| Compound | Symmetry | System | Functional | Remark | Result |
|---|---|---|---|---|---|
| Mn2N | P6_3/mmc, #194 | +3.6% (0001) biaxial strain, out-of-plane dimension fixed | HSE | - | near-Fermi-level density of states (DOS, window half-width ≈ 0.2 eV) 0.471 states/eV per atom; E_strain 49.13 meV per atom; average of the two in-plane principal stresses (tension taken as positive) 22.73 GPa |
| Pt2CdCu | P4mm | on the lattice of Pt2AuCu | r2SCAN+rVV10 | - | near-Fermi-level density of states (DOS, window half-width ≈ 0.2 eV) 0.431 states/eV per atom; average vF 7.622 10⁵ m/s |
| Ga2Ni3Mn | P-3m1, #164 | - | HSE | - | near-Fermi-level density of states (DOS, window half-width ≈ 0.2 eV) 0.379 states/eV per atom; degree of spin polarisation around EF -42.12 %; max. atomic spin moment ms 4.186 μ_B |
| rock-salt LaO | Fm-3m | -1.5% biaxial strain in the (001) plane | TM | - | near-Fermi-level density of states (DOS, window half-width ≈ 0.2 eV) 0.481 states/eV per atom; average vF 7.321 10⁵ m/s; E_strain 7.999 meV per atom; average of the two in-plane principal stresses (tension taken as positive) -4.979 GPa |
| Cu4MnSe4 | I-42m | at 8 GPa | HSE | - | near-Fermi-level density of states (DOS, window half-width ≈ 0.2 eV) 0.318 states/eV per atom; degree of spin polarisation around EF 50.17 %; max. atomic spin moment ms 4.076 μ_B |
| Sn2GeSi | P3m1, #156 | +1.5% (11-20) biaxial strain, out-of-plane dimension fixed | mBEEF | doubtful: the cell isn't fully relaxed | near-Fermi-level density of states (DOS, window half-width ≈ 0.2 eV) 0.195 states/eV per atom; average vF 4.125 10⁵ m/s; E_strain 4.470 meV per atom; average of the two in-plane principal stresses (tension taken as positive) 1.906 GPa |
| InNbTiHf | P4mm, #99 | - | GGA-PBEsol | - | near-Fermi-level density of states (DOS, window half-width ≈ 0.2 eV) 0.944 states/eV per atom; average vF 3.372 10⁵ m/s; shear modulus (VRH average) 49.42 GPa; Young's modulus (Voigt–Reuss–Hill average) 130.2 GPa; elastic stiffness coefficient c11 165.4 GPa; elastic stiffness coefficient c12 107.8 GPa |
| CaMgPb | P4/nmm | at 2 GPa | LDA (VWN) | - | near-Fermi-level density of states (DOS, window half-width ≈ 0.2 eV) 0.192 states/eV per atom |
| Mo3Ti3Ge2Si | P-62m, #189 | - | LDA | - | near-Fermi-level density of states (DOS, window half-width ≈ 0.2 eV) 0.816 states/eV per atom |
| IrLuSi3 | I4mm, #107 | - | HSE12s | - | near-Fermi-level density of states (DOS, window half-width ≈ 0.2 eV) 0.198 states/eV per atom |
| Pt4BP | P4/mmm, #123 | - | LDA | - | near-Fermi-level density of states (DOS, window half-width ≈ 0.2 eV) 0.272 states/eV per atom |
| NiLuSiN | P4/nmm, #129 | - | LDA | - | near-Fermi-level density of states (DOS, window half-width ≈ 0.2 eV) 0.290 states/eV per atom |
| VTa5 | P4/mmm, #123 | -3% axial strain in the [110] direction | HSE | - | near-Fermi-level density of states (DOS, window half-width ≈ 0.2 eV) 1.107 states/eV per atom; E_strain 8.258 meV per atom; axial stress under uniaxial loading (tensile positive) -3.960 GPa |
| Co2NiSi2 | P3m1, #156 | - | OFR2 | - | near-Fermi-level density of states (DOS, window half-width ≈ 0.2 eV) 0.748 states/eV per atom |
| YNiHgSi2 | I-4m2 | - | LDA (VWN) | - | near-Fermi-level density of states (DOS, window half-width ≈ 0.2 eV) 0.251 states/eV per atom |
| Al4GaN2As3 | R3m, #160 | biaxial ε∥ = +1.5%, (0001) plane | AM05 | - | near-Fermi-level density of states (DOS, window half-width ≈ 0.2 eV) 0.059 states/eV per atom; E_strain 4.017 meV per atom; average of the two in-plane principal stresses (tension taken as positive) 2.490 GPa |
| InSn2Au | I4/mmm, #139 | - | r2SCAN+D3(BJ)-ATM | - | near-Fermi-level density of states (DOS, window half-width ≈ 0.2 eV) 0.381 states/eV per atom |
| TiGe2 | P6222 | - | r²SCAN | - | near-Fermi-level density of states (DOS, window half-width ≈ 0.2 eV) 0.431 states/eV per atom |
| AlCu6Zr | P4/mmm, #123 | - | LDA | - | near-Fermi-level density of states (DOS, window half-width ≈ 0.2 eV) 0.577 states/eV per atom |
| Cu2SbTe | P-6m2 | - | LDA (VWN) | - | near-Fermi-level density of states (DOS, window half-width ≈ 0.2 eV) 0.460 states/eV per atom |
| PtMoTa2 | Fm-3m, #225 | - | LAK | - | near-Fermi-level density of states (DOS, window half-width ≈ 0.2 eV) 0.933 states/eV per atom; average vF 3.854 10⁵ m/s |
| CoPtO2 | R-3m, #166 | at a pressure of 10 GPa | rSCAN | - | near-Fermi-level density of states (DOS, window half-width ≈ 0.2 eV) 0.125 states/eV per atom |
| TiSTe | P-6m2, #187 | at a pressure of 4.5 GPa | r²SCAN | - | near-Fermi-level density of states (DOS, window half-width ≈ 0.2 eV) 0.680 states/eV per atom; degree of spin polarisation around EF 30.43 %; max. atomic spin moment ms 0.180 μ_B |
| Cd5Ca | P6/mmm, #191 | same cell size and shape as CaAu5 | PBEsol+SOC | - | near-Fermi-level density of states (DOS, window half-width ≈ 0.2 eV) 0.318 states/eV per atom |
| YNiZn4 | R3m | - | GGA-PBEsol | - | near-Fermi-level density of states (DOS, window half-width ≈ 0.2 eV) 0.535 states/eV per atom |
| WTaSe3Te | P3m1, #156 | [0001]–[1-100] shear strain: +4.5% | LDA | - | near-Fermi-level density of states (DOS, window half-width ≈ 0.2 eV) 0.678 states/eV per atom; E_strain 1.541 meV per atom; τ 0.374 GPa |
| W4MoTa3 | Cmmm, #65 | - | GGA-PBEsol | - | near-Fermi-level density of states (DOS, window half-width ≈ 0.2 eV) 0.471 states/eV per atom |
| Ta2NbWRu2 | Cmmm | at 10 GPa | r²SCAN | - | near-Fermi-level density of states (DOS, window half-width ≈ 0.2 eV) 0.608 states/eV per atom |
| Hf3STe5 | P3m1 | - | r2SCAN+rVV10 | - | near-Fermi-level density of states (DOS, window half-width ≈ 0.2 eV) 0.177 states/eV per atom; shear modulus (VRH average) 20.69 GPa; Young's modulus (Voigt–Reuss–Hill average) 49.97 GPa; elastic stiffness coefficient c11 88.40 GPa; elastic stiffness coefficient c12 16.47 GPa; elastic stiffness coefficient c13 9.63 GPa |
| α-Zr | P63/mmc | +1.5% shear strain between [11-20] and [0001] | GGA-PBEsol | - | near-Fermi-level density of states (DOS, window half-width ≈ 0.2 eV) 1.111 states/eV per atom; average vF 2.895 10⁵ m/s; unscreened plasma energy averaged over polarisation directions 4.146 eV; directionally averaged resistivity–mean free path product 12.42 10⁻¹⁶ Ω m²; E_strain 0.262 meV per atom; τ 0.297 GPa |
| Al3NiRu2 | P-3m1, #164 | - | rSCAN | - | near-Fermi-level density of states (DOS, window half-width ≈ 0.2 eV) 0.220 states/eV per atom |
| CuYP2 | I-4m2, #119 | - | GGA-PBEsol | - | near-Fermi-level density of states (DOS, window half-width ≈ 0.2 eV) 0.276 states/eV per atom; average vF 4.559 10⁵ m/s |